- amorphous Al2O3 with 7.2×10¹⁴ OH/cm², full inhibitor layer of 1,3-diisopropylimidazol-2-ylidene (bound by IiPr → IiPr*), 1.11 nm² cell, 0.9 molecules per nm²: r2SCAN+rVV10 (remark: one more molecule would fit; one patch of a glass that a learned potential made; the slab has a lower form) average length of the C–Al bonds anchoring the molecules to the surface 2.12 Å, mean qB of the largest adsorbed fragment of each molecule 0.03 e, Δμ per cell vs. the uninhibited surface (positive for positive end outward) 0.81 e Å